- Mg3La3PdAu2 (space group P31m, #157), neutral gold monovacancy, 54-atom cell, from the pure elements: rSCAN (remark: doubtful: it includes the strain energy of another functional's geometry) defect formation enthalpy ΔH_f 2.30 eV
- Sc6FeTe2 (space group P-62m, #189): r2SCAN electronic density of states near the Fermi level (within about 0.4 eV) 0.940 states/eV per atom
- 1T-TiS2 (space group P-3m1), V substituting for Ti, 1 in 9: r²SCAN+D3(BJ) a-axis length 3.387 angstrom, length of lattice vector c 5.699 angstrom, mean dopant-site bond length (CN = 6) 2.380 angstrom, change in cell volume per atom -0.935 %
- Zr2In (space group P63/mmc), neutral In vacancy, 36-atom cell: r²SCAN+D3(BJ) electronic density of states near the Fermi level (within about 0.4 eV) 1.030 states/eV per atom
- (110)-oriented Mg2RhAu surface (space group Fm-3m, #225), 8.9 Å film: LDA (remark: doubtful: it includes the strain energy of another functional's geometry) surface energy per unit area 1.38 J m⁻²
- RhPt4 (space group R-3m), (10-11) surface, 7.1 Å film: SOGGA electronic density of states near the Fermi level (within about 0.2 eV) 1.749 states/eV per atom
- Ag5Cu4 (space group R3, #146): EAM (force field) G_H 33.66 GPa, Young's modulus E in the Hill approximation 92.03 GPa, C11 172.2 GPa, C12 90.92 GPa, C13 81.00 GPa, C33 188.4 GPa
- (100)-oriented Ru2ZnO6 surface (space group P4_2/mnm, #136), 9.1 Å film: r2SCAN computed band gap 0.00 eV
- (10-10)-oriented Sc3NiGa3Ge2 surface (space group P-62m, #189), 17.2 Å film: PBEsol electronic density of states near the Fermi level (within about 0.2 eV) 0.434 states/eV per atom
- orthorhombic CaVO3 (space group Pnma), (100) surface, 10.6 Å film: PBEsol electronic density of states near the Fermi level (within about 0.4 eV) 0.420 states/eV per atom, spin polarization ratio near the Fermi energy 22.79 %, largest local magnetic moment (spin contribution) 0.395 Bohr magnetons
- La2Ir4InGa3 (space group P-4m2, #115): OFR2 (remark: doubtful: it includes the strain energy of another functional's geometry) E_form -0.72 eV per atom
- (11-20)-oriented LaAg2Zn surface (space group R-3m, #166), 9.1 Å film: HSE06 computed band gap 0.00 eV
- ZrTi4Co (space group P4/mmm, #123): PBEsol bulk modulus K 126 GPa
- SrCa3Rh (space group P-1), (001) surface, 14.1 Å film: SCAN+rVV10 (remark: doubtful: it includes the strain energy of another functional's geometry) surface energy per unit area 0.54 J m⁻²
- CrCo5, slab cut parallel to the (100) plane, about 7 Å thick ({110} on the underlying cubic axes), with Mn for the outermost Co: PBEsol (remark: doubtful) mean nearest-neighbor separation 2.435 angstrom, thickness t measured between outermost atomic centres 6.241 angstrom, distance from a substituted site to the nearest host atom in the film 2.464 angstrom
- Nb6WAl (space group Pm-3): OFR2 electronic density of states near the Fermi level (within about 0.4 eV) 0.846 states/eV per atom